At the optB88-vdW//rev-vdW-DF2 level, the decomposition step of surface-bound cyclic C(CC)CCC(CH2)CHCH to cyclic C(CC)CCC(CH)CHCH plus adsorbed H on Ru(10-15) (remark: the same calculation in rev-vdW-DF2 missed its lab check) shows an activation barrier from the adsorbed reactant of 0.94 eV.
At the RPBE//rev-vdW-DF2 level, the dissociation of adsorbed Rh(CO) into adsorbed Rh and adsorbed CO on the mixed Al/Rh-terminated RhAl(110) surface shows an activation barrier from the adsorbed reactant of 0.56 eV.
According to r2SCAN+rVV10//rev-vdW-DF2, the reaction Si2H6* → SiH3SiH2* + H* on Ir(111) precovered with 3.1 acac per nm² (1.61 nm² cell, acac: acetylacetonate) (remark: the same calculation in rev-vdW-DF2 missed its lab check on clean surfaces' barriers; it may split as it lands; the layer has a lower arrangement that the search missed; the barrier may be too high, as the path starts above the reactants' lowest state; the layer rearranges into a higher form than its reference, and a lower one may exist; the search may have missed a lower arrangement of the layer; the saddle is mainly another motion than the bond's breaking) has an activation barrier from the adsorbed reactant of 0.44 eV.
At the RPBE//rev-vdW-DF2 level, the conversion of an adsorbed C5 ring to adsorbed CCCCC on Rh(111) (ring-C5: a ring of bare carbon atoms) shows an activation barrier from the adsorbed reactant of 0.29 eV.
At the rev-vdW-DF2 level, the reaction NiCp(NO)* → Ni(NO)* + (Cp)* on Ni-terminated δ-Ni2Si(100) (axes b < a < c) (remark: this method missed its lab check) shows an activation barrier from the adsorbed reactant of 1.08 eV and an energy of the transition state relative to the gas-phase reactant of -1.85 eV.
According to RPBE//rev-vdW-DF2, H atom transfer from adsorbed CHC to the Si-terminated (112) surface of tetragonal WSi2, leaving C2* (remark: a much lower path may exist) has an activation barrier from the adsorbed reactant of 1.86 eV.
At the optB88-vdW//rev-vdW-DF2 level, splitting of chemisorbed SiClI into adsorbed SiI and a chlorine adatom on Si-terminated NiSi2(111) (remark: the same calculation in rev-vdW-DF2 missed its lab check) shows an activation barrier from the adsorbed reactant of 0.22 eV.
At the r2SCAN+rVV10//rev-vdW-DF2 level, the reaction CH* → C* + H* on Co/Si-terminated CoSi2(110) (remark: the same calculation in rev-vdW-DF2 missed its lab check) shows an activation barrier from the adsorbed reactant of 1.88 eV.
At the rev-vdW-DF2 level, the dissociation step *Ni(C2H5)Cl → *NiCl + *C2H5 on the (110) facet of NiAl terminated by both Al and Ni (remark: this method missed its lab check) shows an activation barrier from the adsorbed reactant of 0.65 eV.
According to optB88-vdW//rev-vdW-DF2, the reaction CH3CH2I* → CH2CH2I* + H* on Mo(110) precovered with 2.7 CH2CHCH2 per nm² (1.12 nm² cell) (remark: the same calculation in rev-vdW-DF2 missed its lab check on clean surfaces' barriers; the barrier may be too high, as the path starts above the reactants' lowest state; the saddle is mainly another motion than the bond's breaking; further bonds break past the saddle) has an activation barrier from the adsorbed reactant of 0.33 eV and a reverse activation barrier from the separately adsorbed products of 0.24 eV.
At the rev-vdW-DF2 level, the splitting of surface-bound Mo(NH2)F3 into surface-bound Mo(NH2)F2 and one fluorine adatom on the (001) face of beta-Mo2N terminated by molybdenum and nitrogen (remark: this method missed its lab check; an earlier saddle may be higher) shows an activation barrier from the adsorbed reactant of 0.87 eV.
According to optB88-vdW//rev-vdW-DF2, the dissociation of adsorbed SiCl4 into adsorbed SiCl3 and Cl on the Ni/Si-terminated NiSi(111) surface (remark: the same calculation in rev-vdW-DF2 missed its lab check) has an activation barrier from the adsorbed reactant of 0.55 eV and an energy of the transition state relative to the gas-phase reactant of 0.03 eV.
At the RPBE//rev-vdW-DF2 level, the reaction Mo(Cp)* → Mo(cyclo[CCHCHCHCH])* + H* on Si-terminated Mo3Si(110) shows an activation barrier from the adsorbed reactant of 1.82 eV.
At the RPBE//rev-vdW-DF2 level, the reaction Al(N(CH3)2)2I* → Al(N(CH3)2)2* + I* on Al-terminated Al3Ta(110) shows an activation barrier from the adsorbed reactant of 0.32 eV and an energy of the transition state relative to the gas-phase reactant of -1.25 eV.
According to r2SCAN+rVV10//rev-vdW-DF2, CH2N(ads) → CH2(ads) + N(ads) on HfSi(210) (Si termination, b < c < a setting) (remark: the same calculation in rev-vdW-DF2 missed its lab check) has an activation barrier from the adsorbed reactant of 1.68 eV.
According to RPBE//rev-vdW-DF2, the reaction CH3C(CH2)NH* → CH3C(CH2)N* + H* on Cu(111) has an activation barrier from the adsorbed reactant of 1.81 eV.
According to rev-vdW-DF2, the decomposition of surface-bound SiH2Br2 to surface-bound SiH2Br and bromine adatom on W(110) (remark: this method missed its lab check; it probably has a faster way to split; further bonds break past the saddle) has an activation barrier from the adsorbed reactant of 0.13 eV and an energy of the transition state relative to the gas-phase reactant of -2.75 eV.
At the r2SCAN+rVV10//rev-vdW-DF2 level, the reaction Mo(cyclo[CCHCHCHCHCH])* → Mo* + cyclo[CCHCHCHCHCH]* on Si-terminated tetragonal MoSi2(112) (remark: the same calculation in rev-vdW-DF2 missed its lab check; DFT didn't follow the whole path) shows an activation barrier from the adsorbed reactant of 1.90 eV.
According to optB88-vdW//rev-vdW-DF2, the reaction CNH2* → CNH* + H* on Ni(111) (remark: the same calculation in rev-vdW-DF2 missed its lab check) has an activation barrier from the adsorbed reactant of 1.40 eV.
According to rev-vdW-DF2, splitting of chemisorbed CH2NH into adsorbed CH2N and a hydrogen adatom on Al-terminated RuAl(100) (remark: this method missed its lab check) has an activation barrier from the adsorbed reactant of 1.65 eV and an energy of the transition state relative to the gas-phase reactant of -0.09 eV.
At the RPBE//rev-vdW-DF2 level, the decomposition of surface-bound N2O to surface-bound NO and nitrogen adatom on Co(0001) (remark: the reactant is unbound in this method, so this means little) shows an activation barrier from the adsorbed reactant of 0.38 eV.
According to RPBE//rev-vdW-DF2, the reaction Ti(NH)* → TiN* + H* on N/Ti-terminated TiN(100) (remark: the barrier may be too low, as DFT didn't follow the whole path) has an activation barrier from the adsorbed reactant of 0.77 eV.
At the optB88-vdW//rev-vdW-DF2 level, splitting of chemisorbed SiF3I into adsorbed SiF2I and a fluorine adatom on Si-terminated TaSi2(10-12) (remark: the same calculation in rev-vdW-DF2 missed its lab check; a lower path, on which other bonds change too, may exist) shows an activation barrier from the adsorbed reactant of 0.78 eV and an energy of the transition state relative to the gas-phase reactant of 0.34 eV.
At the r2SCAN+rVV10//rev-vdW-DF2 level, splitting of chemisorbed C2H6 into adsorbed C2H5 and a hydrogen adatom on Si-terminated C54-type TiSi2(111) (remark: the same calculation in rev-vdW-DF2 missed its lab check) shows an activation barrier from the adsorbed reactant of 1.44 eV and an energy of the transition state relative to the gas-phase reactant of 1.22 eV.